Computed values

At the PBEsol level, CoAu2Cu (C2/m) (+2% biaxial strain in the (100) plane, other dimensions held) shows a calculated bandgap of 0.00 eV.